Computed values

BaInBrCl2 (P21/m) by r2SCAN+rVV10 => shortest In–Cl distance 2.95 Å, shortest Ba–Cl distance 3.05 Å, shortest Ba–Br distance 3.21 Å
Cs2H6HgZn2 (P-1) by DFT (r2SCAN) => shortest Zn–H distance 1.59 Å, shortest Cs–H distance 3.05 Å, shortest Hg–H distance 3.08 Å
Ca2CrO4Cl (Pbcm) by r2SCAN+U => occupation n_3d per Cr atom 3.9, DOS-weighted average of E − E_VBM over occupied Cr 3d states -4.94 eV, occupation n_3p per Cl atom 5.7, DOS-weighted average of E − E_VBM over occupied Cl 3p states -2.89 eV, occupation n_2p per O atom 5.0, DOS-weighted average of E − E_VBM over occupied O 2p states -3.94 eV
Br11Pa (P-1) by r2SCAN with spin–orbit coupling => spin-orbit-induced spin splitting in the valence band 0.00 meV, spin-splitting coefficient α_VB 0.00 eV Å, CB spin splitting 0.00 meV, conduction band spin splitting parameter α_c 0.00 eV Å
NNa5O4Os (Cmcm) by DFT (r2SCAN) => splitting of the top two valence bands 0.00 eV
AcBrMgSn (R-3m) by r2SCAN+rVV10 => formation energy relative to the convex hull 50 meV atom⁻¹, cohesive energy per atom 3.83 eV/atom, D_calc 5.73 g/cm^3, SOC-corrected formation energy -1.171 eV/atom
TlTaSBr4 (C2) by r2SCAN+rVV10 => average electron effective mass 1.50 m₀
CoFeGa (P-3m1) by DFT (r2SCAN) => shear elastic modulus 48.3 GPa, modulus of elasticity 131 GPa, Poisson's ratio 0.36, D_calc 8.54 g/cm^3, incompressibility K 156 GPa, universal anisotropy index A^U 12
Br6Na2PbSr (R3) by r2SCAN+rVV10 => m_e* (∥ ab) 1.0 m₀, electron effective mass along the c axis 2.4 m₀
Co8Ge (I4/mmm) by DFT (r2SCAN) => absorption cross section per particle volume (C_abs/V) for a small sphere immersed in water, 400 to 700 nm 15 μm²/μm³, absorption cross section per particle volume (C_abs/V) for a small sphere immersed in water, 700 to 1350 nm 3.6 μm²/μm³
La2MgPd3Sb4 (P-4m2) by DFT (r2SCAN) => magnitude of the Mg quadrupole coupling constant 2.14 MHz, position of the highest-frequency peak in the magnesium NQR spectrum 0.643 MHz
La2AuO4 (Cmce) by DFT (r2SCAN) => elastic tensor component C11 157 GPa, elastic tensor component C12 61.4 GPa, elastic tensor component C13 62.0 GPa, elastic tensor component C22 265 GPa, elastic tensor component C23 117 GPa, elastic tensor component C33 266 GPa
CeCl6K2Tl (P21/c) by hybrid DFT (HSE06) => maximum magnitude of the atomic-sphere moment μ(Ce) 0.98 μB
In2AsSe (P4/mmm) by DFT (r2SCAN) => ρλ figure of merit along the worst transport axis 17.2 ×10⁻¹⁶ Ω m²
YGaSe2 (R-3m) by r2SCAN+rVV10 => formation energy relative to the convex hull 130 meV atom⁻¹, cohesive energy per atom 4.60 eV/atom, D_calc 5.05 g/cm^3
BaPtS6 (P-1) by r2SCAN+rVV10 => E_f -0.66 eV/atom
C40 NbSi2 (P6422) by DFT (r2SCAN) => zz component of the Nb electric-field-gradient tensor in its principal axis system 2.58 ×10²¹ V/m², EFG asymmetry parameter η at the Nb site 0.92, magnitude of the Nb quadrupole coupling constant 20.0 MHz, position of the highest-frequency peak in the niobium NQR spectrum 3.08 MHz, zz component of the Si electric-field-gradient tensor in its principal axis system -2.59 ×10²¹ V/m², EFG asymmetry parameter η at the Si site 0.53
CsTmMgS3 (Cmcm) by r2SCAN+rVV10 => occupation n_5p per Cs atom 6.0, DOS-weighted average of E − E_VBM over occupied Cs 5p states -7.37 eV, occupation n_5d per Tm atom 1.9, occupation n_3p per S atom 5.1, DOS-weighted average of E − E_VBM over occupied S 3p states -1.46 eV
C2H10Cl2N2Pt (P4/mnc) by r2SCAN+rVV10 => E_f -0.39 eV/atom
CoHf4P (P4/mcc) by DFT (r2SCAN) => ρλ figure of merit along the worst transport axis 24.2 ×10⁻¹⁶ Ω m²
GaRhS3 (Pnma) by DFT (r2SCAN) => density of states effective mass for electrons 3.6 m₀, 300 K effective density of conduction-band states N_C 1.7e+20 cm⁻³, CB1–CB2 separation 0.00 eV, m_h* 1.4 m₀, hole DOS effective mass 1.9 m₀, effective density of states in the valence band at 300 K 6.4e+19 cm⁻³
La3Mg2Co2 (C2/m) by DFT (r2SCAN) => ρλ figure of merit along the worst transport axis 45.5 ×10⁻¹⁶ Ω m²
CuMnNiSe3 (P21/m) by r2SCAN+rVV10 => volume per atom 19.1 Å^3/atom
C12H22O6Zn (P-1) by r2SCAN+rVV10 => splitting of the top two valence bands 0.13 eV
F6NaTa (Fm-3m) by DFT (r2SCAN) => Bader volume averaged over Na sites 8.2 Å3, Bader volume averaged over Ta sites 8.6 Å3, Bader volume averaged over F sites 17.3 Å3
Co2Ni5Pd2 (C2/m) by DFT (r2SCAN) => Bader volume averaged over Co sites 10.5 Å3, Bader volume averaged over Ni sites 10.9 Å3, Bader volume averaged over Pd sites 14.7 Å3
antiperovskite Mn3NiN (Pm-3m) by DFT (r2SCAN) => average partial charge on manganese by Bader partitioning 0.78 e, average partial charge on nickel by Bader partitioning -0.69 e, average partial charge on nitrogen by Bader partitioning -1.65 e
IrRhScZn (Pmmm) by DFT (r2SCAN) => calculated energy gap 0.00 eV
CoLa2Pt (Amm2) by DFT (r2SCAN) => average partial charge on lanthanum by Bader partitioning 1.26 e, average partial charge on cobalt by Bader partitioning -0.93 e, average partial charge on platinum by Bader partitioning -1.60 e
TaS2Br (Cmcm) by r2SCAN+rVV10 => electron effective mass along the c axis 0.30 m₀, conduction-band effective mass along a 1.6 m₀, m_e*[010] 16 m₀
InO2Rb (R-3m) by DFT (r2SCAN) => average electron effective mass 0.31 m₀
Mn3MoTi2 (P4/mmm) by DFT (r2SCAN) => incompressibility 188 GPa